Calculated properties

compound  space group  functional  result
SrAg2NiF6  P21/c  r2SCAN+U  effective density of valence states at 300 K 8.1e+20 per cm³; distance to the next valence band of its spin 0.00 eV; distance to the valence top of the other spin 0.01 eV
monoclinic MoSnF6  C2/m  r2SCAN+U  effective density of valence states at 300 K 7.6e+19 per cm³; distance to the next valence band of its spin 0.32 eV; distance to the valence top of the other spin 0.62 eV
Eu2H3Br  P-3m1  DFT (r2SCAN)  effective density of valence states at 300 K 2.2e+18 per cm³; distance to the next valence band of its spin 0.64 eV; distance to the valence top of the other spin 2.13 eV
triclinic TiTlCs2Br6  P-1  r2SCAN+U+rVV10  effective density of valence states at 300 K 1.3e+20 per cm³; distance to the next valence band of its spin 0.62 eV; distance to the valence top of the other spin 0.69 eV
monoclinic C3H5F5N2O2V2  P21  r2SCAN+rVV10  effective density of valence states at 300 K 2.2e+21 per cm³; distance to the next valence band of its spin 0.00 eV; distance to the valence top of the other spin 0.06 eV
monoclinic PaBa3K4O8  C2/m  DFT (r2SCAN)  effective density of valence states at 300 K 1.5e+20 per cm³; distance to the next valence band of its spin 0.00 eV; distance to the valence top of the other spin 0.00 eV
rhombohedral MoNa2Br6  R-3  r2SCAN+U+rVV10  effective density of valence states at 300 K 2.5e+20 per cm³; distance to the next valence band of its spin 0.08 eV; distance to the valence top of the other spin 0.18 eV
C18H28CoN14O2S2  P-1  r2SCAN+rVV10  effective density of valence states at 300 K 5.1e+20 per cm³; distance to the next valence band of its spin 0.06 eV; distance to the valence top of the other spin 0.46 eV
rhombohedral TcSm6O12  R-3  DFT (r2SCAN)  effective density of valence states at 300 K 1e+21 per cm³; distance to the next valence band of its spin 0.93 eV; distance to the valence top of the other spin 1.01 eV
tetragonal IrAl2O6  P42/mnm  hybrid DFT (HSE06)  effective density of valence states at 300 K 1.4e+20 per cm³
tetragonal CoCs3Cl5  I4/mcm  r2SCAN+U+rVV10  effective density of valence states at 300 K 2.7e+20 per cm³; distance to the next valence band of its spin 0.00 eV; distance to the valence top of the other spin 0.06 eV
orthorhombic Eu3CmV4O16  C222  DFT (r2SCAN)  effective density of valence states at 300 K 7.8e+20 per cm³; distance to the next valence band of its spin 0.00 eV; distance to the valence top of the other spin 0.72 eV